stack of HfO2 (monoclinic, (010) orientation) between TiN(001) electrodes with its oxygen content raised by 3.7 atoms/nm², O atom (bonded to 2 Hf at 2.08 to 2.14 Å and 1 Ti at 2.08 Å; 2.5 Å from the defect's centre; 2.0 Å into the monoclinic HfO2(010) from the electrode's outer plane) at an O vacancy (2.0 Å into the monoclinic HfO2(010) from the electrode's outer plane) in a stack by LAK ΔSCF on r2SCAN geometries (remark: atoms' shifts narrowly missed their lab check; one small model of the interface; a lower structure may be missing; the oxide's binding energies are probably too high) → binding energy of the oxygen 1s core level from the Fermi energy, calibrated using one experimental line 530.45 eV
amorphous SiO2 with 4.1 OH per nm², surface O atom (bonded to H and Si, and to Al of the adsorbate; donating an H bond to O; 0.1 Å below the adsorbate-free surface's top heavy atom) beside intact adsorbed AlMeCl2, coverage 0.69 per nm² by PBEsol ΔSCF on r2SCAN+rVV10 geometries (remark: its lab check passed, but had no case like this; one small patch, and a learned potential made the glass; the surface is metastable, as it has a lower form) → O 1s core-level binding energy (CLBE, from the surface's pre-adsorption vacuum level, aligned to one measured peak) 539.19 eV, O 1s chemical shift referenced to the substrate's own O 1s line 1.03 eV
Ru(0001), with a quarter layer of O in hcp hollows (2×2), surface O atom (bonded to Ru, and to C of the adsorbate; 0.8 Å above the adsorbate-free surface's top heavy atom) beside reacted PhSH (split into C6H5S (on O and Ru) and H (on Ru)), coverage 0.99 per nm² by RPBE ΔSCF on r2SCAN+rVV10 geometries (remark: its lab check passed, but had no case like this; other products may be lower) → binding energy Eb of the oxygen 1s level with respect to the Fermi energy after calibration to one experimental line 529.75 eV
surface-hydroxylated (0001) α-Al2O3 (areal density of bridging OH = 15.3 nm⁻²), surface O atom (bonded to H and 2 Al, and to Al of the adsorbate; donating an H bond to O; 0.1 Å below the adsorbate-free surface's top heavy atom) beside the adsorbed product of the step O-AlMe2* + O3 → O-AlMe(OOOMe)* (earlier: AlMe3 monomer binds at O-H and loses Me as CH4), adsorbate coverage of 0.73 per nm² by r2SCAN ΔSCF on r2SCAN+rVV10 geometries (remark: its lab check passed, but had no case like this; the product may have lower forms) → O 1s core-level binding energy (CLBE, from the surface's pre-adsorption vacuum level, aligned to one measured peak) 535.90 eV, O 1s chemical shift referenced to the substrate's own O 1s line 1.66 eV, initial-state contribution to the O 1s core-level shift relative to the substrate peak 1.03 eV, final-state contribution to the O 1s core-level shift relative to the substrate peak 0.63 eV
bare amorphous InGaZnO4, surface O atom (bonded to Ga and In, and to Si of the adsorbate; 0.1 Å below the adsorbate-free surface's top heavy atom) beside intact adsorbed trisilylamine, coverage 0.86 per nm² by HSE06 ΔSCF on r2SCAN+rVV10 geometries (remark: its lab check passed, but had no case like this; one small patch, and a learned potential made the glass; at best metastable, as a reacted form is lower) → O 1s core-level binding energy (CLBE, from the surface's pre-adsorption vacuum level, aligned to one measured peak) 536.93 eV, O 1s chemical shift referenced to the substrate's own O 1s line 0.88 eV
bare monoclinic ZrO2(-111), surface O atom (bonded to 2 Zr, and to Hf of the adsorbate; level with the adsorbate-free surface's top heavy atom) beside the adsorbed product of the step Hf(NEtMe)4 → Hf(NEtMe)3* + NEtMe*, coverage 0.75 per nm² by HSE06 ΔSCF on r2SCAN+rVV10 geometries (remark: its lab check passed, but had no case like this; the product may have lower forms) → O 1s core-level binding energy (CLBE, from the surface's pre-adsorption vacuum level, aligned to one measured peak) 534.84 eV, O 1s chemical shift referenced to the substrate's own O 1s line -0.34 eV
a-HfO2 functionalized with OH at 6.7 groups/nm², O atom (in Cl2HHfO; bonded to H and Hf, and to Hf of the surface; accepting an H bond from O) of the adsorbed product of the step O-HfCl3* + H2O → O-HfCl2(OH)* + HCl (earlier: HfCl4 binds at O-H and loses Cl as HCl), adsorbate coverage of 0.84 per nm² by HSE06 ΔSCF on r2SCAN+rVV10 geometries (remark: its lab check passed, but had no case like this; one small patch, and a learned potential made the glass; the product may have lower forms) → O 1s core-level binding energy (CLBE, from the surface's pre-adsorption vacuum level, aligned to one measured peak) 536.50 eV, O 1s chemical shift referenced to the substrate's own O 1s line 2.15 eV
Ir(111) slab with a p(2×2) array of O adatoms in threefold fcc positions (¼ monolayer), surface O atom (bonded to Ir, and to C of the adsorbate; 0.8 Å above the adsorbate-free surface's top heavy atom) beside intact adsorbed CoCp(CO)2, adsorbate coverage of 0.98 per nm² by PBEsol ΔSCF on r2SCAN+rVV10 geometries (remark: its lab check passed, but had no case like this; partly dissociated, with a bond stretched by over 18%; at best metastable, as a reacted form is lower; a bond of the surface opens) → binding energy Eb of the oxygen 1s level with respect to the Fermi energy after calibration to one experimental line 530.48 eV
Mo(110) slab with a p(2×1) array of O adatoms in threefold-coordinated hollows (½ monolayer), surface O atom (bonded to 3 Mo, and to Si of the adsorbate; 0.3 Å above the adsorbate-free surface's top heavy atom) beside reacted SiHCl3 (split into Cl2HSi (on O) and Cl (on Mo)), adsorbate coverage of 0.89 per nm² by r2SCAN ΔSCF on r2SCAN+rVV10 geometries (remark: its lab check passed, but had no case like this; other products may be lower) → binding energy Eb of the oxygen 1s level with respect to the Fermi energy after calibration to one experimental line 531.89 eV
amorphous Y2O3 on amorphous SiO2, mean line of the regular O atoms inside the amorphous SiO2 in a stack by PBEsol ΔSCF on HSE06 geometries (remark: one small model of the interface; includes this model's interface dipole) → O 1s binding energy relative to the valence band maximum of amorphous Y2O3, calibrated to one measured peak 531.25 eV